At the PBEsol ΔSCF on r2SCAN+rVV10 geometries level, an O atom (in C4H10O3P; bonded to H and P) of reacted BuPO3H2 (split into C4H10O3P (on Si) and H (on O)) on dehydrated a-SiO2 (strained, exposed Si sites, 1.4 free OH nm⁻²) (coverage 0.69 per nm²) (remark: its lab check passed, but had no case like this; one small patch, and a learned potential made the glass; the surface is metastable, as it has a lower form; other products may be lower) shows an EB(O 1s) (adsorbate-free surface E_vac = 0, calibrated to one experimental line) of 539.74 eV and an O 1s chemical shift referenced to the substrate's own O 1s line of 1.57 eV. At the r2SCAN ΔSCF on r2SCAN+rVV10 geometries level, a surface O atom (bonded to 2 Hf, and to Hf of the adsorbate; 0.7 Å below the adsorbate-free surface's top heavy atom) beside the adsorbed product of the step O-H* + O-Hf(NEt2)3* → (O)2Hf(NEt2)2* + HNEt2 (earlier: Hf(NEt2)4 binds at O-H and loses NEt2 as HNEt2) on HfO2(-111) (monoclinic, hydroxylated, 2.3 terminal OH nm⁻² + 2.3 bridging OH nm⁻²) (coverage 0.76 per nm²) (remark: its lab check passed, but had no case like this; the product may have lower forms) shows an EB(O 1s) (adsorbate-free surface E_vac = 0, calibrated to one experimental line) of 534.78 eV, an O 1s chemical shift referenced to the substrate's own O 1s line of -0.43 eV, an initial-state contribution to the substrate-referenced oxygen 1s binding-energy shift of -0.53 eV and a ΔBE_final(O 1s) vs. substrate peak of 0.10 eV.